Computed values

## InBNP (space group P3m1, trigonal), under 2.5 GPa pressure
HSE06 results
V/N: 13.5 A^3/atom

## ZnAgPd2 (space group P-1, triclinic)
HSE06 results
density of states N(E) averaged over approximately E_F ± 0.4 eV: 0.303 states/eV per atom

## TeS (space group P1, triclinic), biaxial ε_∥ = -1%, (001) plane
r2SCAN results
remark: doubtful: it relaxed to a cell whose proportions differ from the given one's by over 8%
energy relative to the unstrained structure: 0.307 meV per atom
mean in-plane stress σ_∥ (positive = tensile): -0.157 GPa

## AgCoBa2C (space group P4/mmm, tetragonal)
PBEsol results
density of states N(E) averaged over approximately E_F ± 0.4 eV: 0.689 states/eV per atom
highest Γ-point phonon frequency of the simulation cell: 780.1 cm⁻¹

## Sn2Cd3Se2Te3 (space group R3m, rhombohedral)
MACE-MPA-0 (machine-learned potential) results
E_f: -0.37 eV per atom

## Mo2TiSi2C5 (space group P3m1, trigonal)
MACE-MPA-0 (machine-learned potential) results
V/N: 12.0 A^3/atom

## LiGaF4 (space group Cmmm)
HSE06 results
calculated energy band gap: 8.05 eV

## In2ZnS2Te2 (space group P1, triclinic)
PBEsol results
remark: doubtful
mean clamped-ion dielectric constant: 8.749
directionally averaged long-wavelength refractive index: 2.958

## MnSrCs2I4Br2 (space group I4/mmm, tetragonal)
HSE06 results
highest Γ-point phonon frequency of the simulation cell: 180.0 cm⁻¹
largest local spin magnetic moment μ_spin: 4.642 μB

## NbFeP (space group F-43m), on the lattice of NbFeAs
r2SCAN results
largest local spin magnetic moment μ_spin: 0.000 μB

## CdK2GeO4 (space group I-4, tetragonal)
HSE06 results
calculated E_g (direct): 4.080 eV

## KLiSO4 (space group I-4, tetragonal)
PBEsol results
remark: doubtful: two programs disagree under PBEsol
lowest optical phonon frequency at Γ (imaginary shown as negative): 14.20 cm⁻¹

## SnCu6Sb (space group Fm-3m, cubic)
HSE06 results
remark: doubtful: it includes the strain energy of another functional's geometry
E_f: 0.02 eV per atom

## ordered ZrSe0.75S0.25 (space group I4mm, tetragonal)
HSE06 results
E_f: -1.43 eV per atom

## Ag2S3 (space group Fdd2, orthorhombic)
r2SCAN results
remark: doubtful
E_f: 0.18 eV per atom

## BeZn2SeTe2 (space group P3m1)
PBEsol on HSE06 bands + spin-orbit coupling results
direction-averaged μ_e at 300 K: 736.2 cm²/(V s)
in-plane (basal) electron mobility at 300 K: 715.8 cm²/(V s)
μ_e along c at 300 K: 777.2 cm²/(V s)
hole mobility at 300 K averaged over x, y and z: 182.5 cm²/(V s)
hole drift mobility μ_p (⊥ c, T = 300 K): 253.4 cm²/(V s)
hole mobility along the c axis at 300 K: 40.87 cm²/(V s)

## ordered SrMo0.5W0.5O4 (space group I-4, tetragonal)
r2SCAN results
mass per unit volume: 5.483 g/cm^3
average nearest-neighbor distance: 1.919 Å
lattice parameter a: 5.433 Å
length of lattice vector c: 11.96 Å
avg. distance from W to its 4 NNs: 1.795 Å
avg. distance from Mo to its 4 NNs: 1.778 Å

## rhodium(III) bromide (space group C2/m, monoclinic), under 2 GPa pressure
LDA results
lowest optical phonon frequency at Γ (imaginary shown as negative): 74.57 cm⁻¹

## N3SO2F (space group Cc), at 0.5 GPa
HSE03 results
calculated energy band gap: 5.80 eV

## ordered Cs0.25Rb0.5K0.25H (space group P4/mmm, tetragonal), biaxial ε_∥ = -4.5%, (001) plane
N12 results
V/N: 25.5 A^3/atom

## ordered KGe0.5Sn0.5Bi (space group P3m1, trigonal)
HSE06 results
lowest optical phonon frequency at Γ (imaginary shown as negative): 26.06 cm⁻¹

## CsNa2 (space group P6_3/mmc, hexagonal)
PET-OMAD-S (machine-learned potential) results
C44: 1.85 GPa
Poisson's ratio (Hill): 0.272
polycrystalline P-wave velocity: 1.980 km s⁻¹
transverse sound velocity v_t of the polycrystalline aggregate: 1.108 km s⁻¹
θ_D^el: 97.26 K

## B5N2P2As (space group Cm)
BEEF-vdW results
conduction-band effective mass: 0.36 m0

## Pb3Lu6O2 (space group I4/mmm, tetragonal), keeping the La6Pb3O2 lattice
r2SCAN results
average nearest-neighbor distance: 2.601 Å
first-shell ⟨d⟩ at the Lu site: 2.420 Å